## amorphous Ga-Zn-O with Ga:Zn = 1:2, Ga atom (with a share of the trapped electrons; neighbours O at 1.90, 1.92 and 1.94 Å; nearest metal Ga at 2.55 Å; 2.93 Å from the defect) at interstitial H (charge -1; as a hydroxyl; nearest metals Zn at 2.5 Å, Zn at 2.7 Å, Zn at 2.8 Å, Ga at 2.9 Å and Ga at 3.0 Å)
r2SCAN ΔSCF results
remark: not checked against measurements; a learned potential made the glass; it may ionize in a larger cell; metals trap two of the electrons, and in HSE06 such forms are almost never as stable as charge +1; without the cell's charged background, about 0.2 eV higher per unit of positive charge
Ga 2p BE shift vs. mean Ga BE of the defect-free film: -1.26 eV

## GaN, platinum interstitial (Pt<sub>i</sub>), charge 0, atom: Ga with 2 N at 1.84 to 1.86 Å and 1 Pt at 2.20 Å, 2.2 Å from the defect
PBEsol ΔSCF on r2SCAN geometries results
remark: such values missed their lab check, which had only other elements; less sure, as charge may have moved towards the hole
Ga 2p core-level shift relative to the perfect crystal: 0.50 eV